{"compound": "Sc2PCl2I", "system": "two-dimensional (2D) nanosheet", "method": "DFT-PBEsol", "unit-cell parameter a [Å]": 3.699, "length of lattice vector b [Å]": 7.214, "avg. NN distance rNN [Å]": 2.573, "vertical distance between the top and bottom atoms [Å]": 8.670, "minimum first-shell distance around Cl [Å]": 2.513, "maximum first-shell Cl–neighbour separation r_max [Å]": 2.520}
{"compound": "Fe3Co2Pt", "space_group": "P2/m", "system": "+1.5% biaxial strain in the (001) plane", "method": "revTPSS", "DOS within ~0.2 eV of EF [states/eV per atom]": 0.671, "electron spin polarization in an energy window around EF [%]": -51.65, "largest single-site spin moment (m_max) [μ_B]": 2.818}
{"compound": "tetragonal ordered Hf0.5Zr0.5Se2", "space_group": "No. 119", "system": "4.5 GPa", "method": "DFT-PBEsol", "lowest ω_opt(Γ) (< 0 if imaginary) [cm^-1]": 55.11}
{"compound": "tetragonal TlScF4", "space_group": "No. 123", "system": "+1% [001] uniaxial strain", "method": "DFT-PBEsol", "unit-cell parameter a [Å]": 3.990, "length of lattice vector c [Å]": 6.701, "crystallographic density Dx [g cm⁻³]": 5.064, "avg. NN distance rNN [Å]": 2.181, "minimum first-shell distance around Sc [Å]": 1.988, "maximum first-shell Sc–neighbour separation r_max [Å]": 1.995}